Calculated properties

NaGeAs [R3m] was studied in N12, where its reciprocal of the direction-averaged inverse hole effective mass equals 0.349 m_0, its modulus of rigidity (Hill average) equals 23.79 GPa, its VRH Young's modulus equals 58.18 GPa, its C11 equals 90.19 GPa and its C12 equals 17.43 GPa.
Within HSE06, Co4CuAgAl2 [No. 65] is found to have a theoretical Eg of 0.00 eV.